Calculated properties

rev-vdW-DF2 predicts that Al(CH3)2F adsorbed on Al/Co-terminated CoAl(110) (remark: some starts fell apart, so it may be short-lived) has a shortest bond from adsorbate Al to surface Co of 2.54 Å, a shortest bond from adsorbate Al to surface Al of 2.93 Å, a shortest bond from adsorbate F to surface Al of 1.86 Å, a Al-C bond length within the adsorbate of 1.98 Å and a Al-F bond length within the adsorbate of 1.87 Å.